{"compound": "a-InGaZnO₄ obtained at a quenching rate of 3 K ps⁻¹", "system": "O atom (bonded to 1 Ga and 3 Zn; 3.09 Å from the defect) at an O vacancy holding one H (charge +1; as H on metal; the missing O was bonded to 2 In, 1 Ga and 1 Zn; nearest metals Ga at 1.6 Å, Zn at 2.0 Å, In at 2.2 Å, In at 2.6 Å and Zn at 3.3 Å)", "method": "r2SCAN meta-GGA", "remark": "such values missed their lab check; a learned potential made the glass", "electric quadrupole coupling constant C_Q of the O-17 nucleus [MHz]": 2.72, "EFG asymmetry parameter η": 0.41}